{"formula": "RbLi₇O₄", "sg": "P4̄3m, #215", "xc": "HSE06", "remark": "doubtful: the cell and its end members may not have kept one structure", "energy of mixing from Li2O and Rb2O in the Fm-3m structure [meV/atom]": 320.5}